formula	system	method	remark	result
a-In-Zn-O (cation ratio In:Zn = 1:2)	In atom (bonded to 6 O; 2.87 Å from the defect) at interstitial H (charge -1; as H on metal; nearest metals In at 1.8 Å, Zn at 1.9 Å, Zn at 2.1 Å, In at 2.9 Å and In at 2.9 Å)	DFT (r2SCAN)	such values missed their lab check, which had only other elements; a learned potential made the glass; usually not the lowest form at this charge; the sign means little, as η is near 1	quadrupole coupling C_Q of ¹¹⁵In 101 MHz; field-gradient asymmetry η 0.91
In2O3 with an amorphous structure	In atom (bonded to 6 O at 2.09 to 2.23 Å), non-defective cell, melt-quench realization 5	DFT (r2SCAN)	such values missed their lab check, which had only other elements; a learned potential made the glass	quadrupole coupling C_Q of ¹¹⁵In -140 MHz; field-gradient asymmetry η 0.47
a-In-Ga-O (cation ratio In:Ga = 1:2)	In atom (bonded to 5 O; 3.29 Å from the defect) at an O vacancy holding one H (charge +1; as H on metal; the missing O was bonded to 2 Ga; nearest metals Ga at 1.8 Å, Ga at 2.0 Å, Ga at 2.7 Å, In at 3.3 Å and In at 3.6 Å)	HSE06 on r²SCAN geometries	such values missed their lab check, which had only other elements; a learned potential made the glass	quadrupole coupling C_Q of ¹¹⁵In 267 MHz
a-In-Ga-O (cation ratio In:Ga = 2:1)	In atom (bonded to 5 O; 2.97 Å from the defect) at an O vacancy with one H 4.4 Å away (charge +1; as H on metal; the missing O was bonded to 1 In and 2 Ga; the metals nearest to the vacant site are Ga at 2.1 Å, Ga at 2.5 Å, In at 2.7 Å, In at 3.1 Å and Ga at 3.2 Å)	HSE06 on r²SCAN geometries	such values missed their lab check, which had only other elements; a learned potential made the glass	quadrupole coupling C_Q of ¹¹⁵In 276 MHz
non-crystalline In–Ga–Zn oxide with [In]:[Ga]:[Zn] = 3:1:1	In atom (bonded to 5 O at 2.08 to 2.30 Å), non-defective cell, melt-quench realization 8	HSE06 on r²SCAN geometries	such values missed their lab check, which had only other elements; a learned potential made the glass	quadrupole coupling C_Q of ¹¹⁵In -263 MHz
a-InGaZnO4 (cooling rate 3 K/ps)	In atom (bonded to 6 O; to 5 O without the defect; 2.72 Å from the defect) at interstitial H (charge -1; as a hydroxyl; nearest metals Zn at 2.5 Å, In at 2.6 Å, In at 2.7 Å, In at 2.7 Å and In at 2.7 Å)	HSE06 on r²SCAN geometries	such values missed their lab check, which had only other elements; a learned potential made the glass; metals trap two of the electrons, and in HSE06 such forms are almost never as stable as charge +1; includes a lasting rearrangement of the glass	quadrupole coupling C_Q of ¹¹⁵In 190 MHz
non-crystalline In–Ga–Zn oxide with [In]:[Ga]:[Zn] = 4:1:1	In atom (bonded to 5 O; 2.98 Å from the defect) at interstitial H (charge -1; as a hydroxyl; nearest metals In at 2.6 Å, In at 2.7 Å, In at 2.7 Å, In at 3.0 Å and In at 3.1 Å)	HSE06 on r²SCAN geometries	such values missed their lab check, which had only other elements; a learned potential made the glass; it may ionize in a larger cell; metals trap two of the electrons, and in HSE06 such forms are almost never as stable as charge +1	quadrupole coupling C_Q of ¹¹⁵In -185 MHz
a-In-Zn-O (cation ratio In:Zn = 5:1)	In atom (bonded to 6 O; 3.26 Å from the defect) at interstitial H (charge -1; as a hydroxyl; nearest metals Zn at 2.5 Å, In at 2.7 Å, In at 2.9 Å, In at 2.9 Å and In at 3.1 Å)	LAK on r²SCAN geometries	such values missed their lab check, which had only other elements; a learned potential made the glass; it may ionize in a larger cell; metals trap two of the electrons, and in HSE06 such forms are almost never as stable as charge +1; includes a lasting rearrangement of the glass	quadrupole coupling C_Q of ¹¹⁵In -213 MHz
amorphous In-Ga oxide (In:Ga = 3:1)	In atom (bonded to 5 O; to 6 O without the defect; 2.58 Å from the defect) at interstitial H (charge +1; as a hydroxyl; nearest metals Ga at 2.2 Å, In at 2.6 Å, In at 2.6 Å, In at 2.7 Å and In at 2.7 Å)	DFT (r2SCAN)	such values missed their lab check, which had only other elements; a learned potential made the glass	quadrupole coupling C_Q of ¹¹⁵In 281 MHz; field-gradient asymmetry η 0.45
amorphous In-Ga oxide (In:Ga = 1:1)	In atom (bonded to 6 O; 3.52 Å from the defect) at an O vacancy (charge +2; the missing O was bonded to 1 In and 2 Ga; nearest metals Ga at 2.1 Å, In at 2.3 Å, Ga at 2.4 Å, Ga at 3.0 Å and In at 3.5 Å)	HSE06 on r²SCAN geometries	such values missed their lab check, which had only other elements; a learned potential made the glass	quadrupole coupling C_Q of ¹¹⁵In 114 MHz
a-In-Zn-O (cation ratio In:Zn = 2:1)	In atom (neighbours O at 2.03, 2.12, 2.18, 2.24 and 2.26 Å; nearest metal In at 3.08 Å; 3.99 Å from the defect) at an O vacancy (charge +2; the missing O was bonded to 3 In and 1 Zn; nearest metals Zn at 2.1 Å, In at 2.4 Å, In at 2.5 Å, In at 3.0 Å and Zn at 3.7 Å)	LAK on r²SCAN geometries	such values missed their lab check, which had only other elements; a learned potential made the glass; includes a lasting rearrangement of the glass	quadrupole coupling C_Q of ¹¹⁵In 346 MHz; field-gradient asymmetry η 0.44
amorphous In-Ga-Zn oxide (In:Ga:Zn = 2:1:2)	In atom (bonded to 6 O; 3.72 Å from the defect) at interstitial H (charge -1; as a hydroxyl; nearest metals In at 2.7 Å, Zn at 2.7 Å, Zn at 2.7 Å, Ga at 2.9 Å and Zn at 3.0 Å)	LAK on r²SCAN geometries	such values missed their lab check, which had only other elements; a learned potential made the glass; metals trap two of the electrons, and in HSE06 such forms are almost never as stable as charge +1; includes a lasting rearrangement of the glass; the sign means little, as η is near 1	quadrupole coupling C_Q of ¹¹⁵In -274 MHz
non-crystalline In–Ga–Zn oxide with [In]:[Ga]:[Zn] = 3:2:1	In atom (bonded to 5 O at 2.05 to 2.20 Å), non-defective cell, melt-quench realization 5	HSE06 on r²SCAN geometries	such values missed their lab check, which had only other elements; a learned potential made the glass	quadrupole coupling C_Q of ¹¹⁵In 303 MHz
non-crystalline In–Ga–Zn oxide with [In]:[Ga]:[Zn] = 2:1:3	In atom (bonded to 6 O; to 5 O without the defect; 3.81 Å from the defect) at an O vacancy with one H 3.6 Å away (charge -1; as H on metal; the missing O was bonded to 1 In, 2 Ga and 1 Zn; the metals nearest to the vacant site are Ga at 1.3 Å, In at 1.7 Å, Zn at 2.7 Å, Ga at 3.1 Å and Zn at 3.3 Å)	DFT (r2SCAN)	such values missed their lab check, which had only other elements; a learned potential made the glass; metals trap two of the electrons, and in HSE06 such forms are almost never as stable as charge +1	quadrupole coupling C_Q of ¹¹⁵In 171 MHz; field-gradient asymmetry η 0.86
a-In-Zn-O (cation ratio In:Zn = 1:1)	In atom (bonded to 6 O at 2.14 to 2.28 Å), non-defective cell, melt-quench realization 7	DFT (r2SCAN)	such values missed their lab check, which had only other elements; a learned potential made the glass	quadrupole coupling C_Q of ¹¹⁵In 124 MHz; field-gradient asymmetry η 0.19